Formula  Case  Functional  Remark  Quadrupole coupling C_Q of ¹⁷O [MHz]  Field-gradient asymmetry η
melt-quenched amorphous InGaZnO₄ (quench rate 270 K/ps)  O atom (of a hydroxyl; neighbours Zn at 2.00 Å (which has 4 O), In at 2.16 Å (5 O), In at 2.60 Å (6 O); H at 0.977 Å; 0.98 Å from the defect) at interstitial H (charge +1; as a hydroxyl; nearest metals Zn at 2.3 Å, In at 2.5 Å, Zn at 2.8 Å, In at 2.9 Å and Zn at 3.1 Å)  HSE06 on r2SCAN geometries  such values missed their lab check; a learned potential made the glass  -5.55  0.61